Y,V co-doped antipolar orthorhombic Pbca HfO<sub>2</sub> with 3.12% Y and 3.12% V on the cation sites, stress-free, one quasi-random Hf30YVO64 cell by HSE06 on r2SCAN+rVV10 geometries (remark: not checked against measurements) -> highest occupied state relative to that of the ferroelectric Pca2_1 phase (anion alignment) -0.16 eV, conduction-band-minimum shift from the polar Pca21 phase's value, anion-aligned -0.11 eV